First-principles data

[GGA-PBEsol] orthorhombic Co-Ni-Al compound CoNi3Al3(100) slab (Imm2), thickness t = 6.6 Å (remark: doubtful): density of states within about 0.2 eV of the Fermi level = 1.000 states/eV per atom
[DFT-LDA] orthorhombic Ti-Al compound TiAl2(100) slab (Pmmn), thickness t = 7.7 Å: density of states within about 0.2 eV of the Fermi level = 0.912 states/eV per atom
[vdW-DF2] tetragonal niobium palladium arsenide (Nb5Pd4As4) (I4/m), (110) surface, thickness t = 22.2 Å: density of states within about 0.2 eV of the Fermi level = 0.478 states/eV per atom
[r²SCAN] tetragonal Ta-Fe-Rh compound Ta4FeRh(101) slab (P4/mcc), thickness t = 5.9 Å: density of states within about 0.2 eV of the Fermi level = 0.991 states/eV per atom